Calculated properties

Calculations on a neutral In antisite on the Al site (site 1 of 4) in triclinic Al4In2N3P3 (space group P1, No. 1) (24 atoms/cell) with LDA yield an electronic DOS in a window of about ±0.4 eV centered on the Fermi energy of 0.122 states/eV per atom.
With SCAN+rVV10, we obtain for a (11-20)-cut slab of Ga2AuBa (thickness t ≈ 9 Å (ordered-cell indices)) a calculated bandgap energy of 0.00 eV.
With r2SCAN, we obtain for tetragonal Cu2Pt3(110) (space group P4/m, No. 83) (thickness t = 8.6 Å) an electronic DOS in a window of about ±0.2 eV centered on the Fermi energy of 0.925 states/eV per atom.
Calculations on W incorporated on the Zr sublattice in tetragonal Pd7ZrAs2 (space group I4/mmm, No. 139) (substitution level 1/5) with r2SCAN yield a ΔE_sub of 4.19 eV.